Calculated properties

When SnS (Pnma) is measured, the band gap is 1.08 eV (300 K, optical absorption). Within DD-r2SCANH with spin-orbit coupling, SnS (Pnma, orthorhombic) is found to have a calculated band gap Eg of 0.96 eV.
Ga7Li2 (Cm, monoclinic) was studied in HSE06, where its calculated band gap Eg equals 0.31 eV.
a (110)-oriented Sc2La2SrO7 surface (I4/mmm, tetragonal) was studied in r2SCAN (remark: perhaps lowered by a distortion), where its γ_surf equals 1.12 J/m^2.
a (001)-oriented Pd5TiSi surface (P4/mmm, tetragonal) was studied in r2SCAN, where its γ_surf equals 1.80 J/m^2.
Within a hydrogen-like model (on r2SCAN's band mass), the Na_{i} defect in In4Sc2O9 (P-3c1, trigonal) (remark: a hydrogen-like estimate) is found to have a defect donor level below the conduction band edge of 0.02 eV and an ionization energy of the deepest defect level, measured from the nearer band edge of 0.02 eV.
The Va_{O}[0] defect in Sc3BO6 (Pnma, orthorhombic) (O-rich) was studied in r2SCAN, where its energy of formation equals 6.87 eV.
Within r2SCAN, In2Ni3O8 (C2/m, monoclinic) is found to have a calculated density of 6.37 g/cm^3, an energy relative to competing phases of 40 meV per atom and a cohesion energy of 4.50 eV/atom.
Zn2CdTe3 (Imm2, orthorhombic) was studied in r2SCAN+rVV10, where its calculated density equals 5.75 g/cm^3 and its cohesion energy equals 2.56 eV/atom.